[DFT (r2SCAN)] Sr2PdZn7 (P-4m2): DOS at the Fermi level = 0.48 per eV per atom
[DFT (r2SCAN)] Ba₂PdAgAl₆ (R-3m, No. 166): ħω_p = 3.14 eV, Fermi velocity vF (rms) = 6.43 ×10⁵ m/s, ρ·λ = 33.5 ×10⁻¹⁶ Ω m², smallest principal plasma frequency = 3.03 eV, ħω_p (max) = 3.34 eV, ρ × λ (best axis) = 31.2 ×10⁻¹⁶ Ω m²